Calculated properties

Within HISS+SOC, YTi2 [#166] (at the lattice parameters of YSc2) is found to have a DOS within ~0.2 eV of E_F of 0.911 states/eV per atom and an average electron speed at the Fermi level of 2.472 10⁵ m/s. LiNbRhGa [F-43m] was studied in HSE06, where its average volume per atom equals 14 Å3/atom. Within B3LYP, AlGa3Se6 [P1] is found to have a calculated energy gap of 2.2 eV. Within HSE06, BeZnSeTe [#160] is found to have a calculated E_g (direct) of 2.029 eV. Within r2SCAN, ScPd2Ga [#194] is found to have a ρ_ph(300 K) in the ab plane of 19.56 μΩ cm, a c-axis ρ_e-ph at 300 K of 40.24 μΩ cm, a dimensionless electron–phonon coupling λ_el-ph of 0.515 and a 300 K electron mean free path of 4.921 nm. V2Ti2CN [#6] was studied in PET-OMat-S (machine-learned potential) (remark: without LO-TO splitting), where its maximum zone-center phonon frequency (no LO-TO splitting) equals 687 cm-1. Within r2SCAN, dolomite-type CdMgC2O6 is found to have a lowest Γ-point phonon frequency excluding acoustic modes (imaginary reported as negative) of 135.6 cm-1, an ε_∞ (isotropic average) of 2.927, a long-wavelength index of refraction (isotropic average) of 1.711 and a n_e − n_o of -0.205. Within r2SCAN, NiAu2CuSn2 [#71] (under 4 GPa) is found to have a calculated energy gap of 0.0 eV. Ti5S2Se6Te2 [#156] was studied in r2SCAN+rVV10, where its lowest Γ-point phonon frequency excluding acoustic modes (imaginary reported as negative) equals 15.59 cm-1. Ti3Si [Pm-3n] was studied in r2SCAN+rVV10, where its DOS within ~0.2 eV of E_F equals 1.392 states/eV per atom. KBC [#187] was studied in RPA@r2SCAN (remark: doubtful: it includes the strain energy of another functional's geometry), where its formation energy from the elements equals 0.1 eV per atom. MnFe2Al3 [#65] was studied in HSE06, where its magnetic moment equals 0.0 μB per atom.